DFT results

1. SiIN(CH₃)₂ on (131)-oriented C54 TiSi₂ with a mixed Si/Ti terminating layer (crystal axes chosen so that a < b < c): r²SCAN+rVV10//rev-vdW-DF2 (remark: the same calculation in rev-vdW-DF2 missed its lab check; a bond is so stretched that an adsorbate may be little more than its pieces; some starts fell apart, so it may be short-lived) formation energy with gas-phase CH₄, NH₃, SiH₄, HI and H₂ molecules as reference -1.85 eV
2. OH-terminated amorphous SiO₂ (4.1 OH nm⁻²), band of the bend of OH bonded to Si (mixed with the Si-O stretch of OH bonded to Si; motion of the slab's own bonds; the highest in wavenumber of 4 such; one mode per cell) at the reacting site after the step O-H* + O-MoCl4* → (O)2MoCl3* + HCl (earlier: MoCl5 binds at O-H and loses Cl as HCl), cell covering 1.5 square nanometres: DFT (PBEsol) (remark: such values missed their lab check in r2SCAN+rVV10; one small patch, and a learned potential made the glass; the product may have lower forms) harmonic vibrational frequency 1052 cm-1
3. gas-phase reaction SiI3CH3 → SiI2CH3 + I: ωB97M(2)//PBE0-D3(BJ) ΔrH(298 K) 299.3 kJ/mol
4. the aqueous equilibrium [Hg(NH3)(H2O)5]²⁺ ⇌ [Hg(NH3)(OH)(H2O)2]⁺ + 2 H2O + H⁺: DLPNO-CCSD(T)/CBS//B3LYP-D4 plus ωB97M-V/SMD solvation with no outer waters and a literature proton hydration energy (remark: the same calculation in ωB97M-V/SMD missed its lab check; the method's mean absolute error on like measurements is 4.4 log units) pK_a at 25 °C -7.0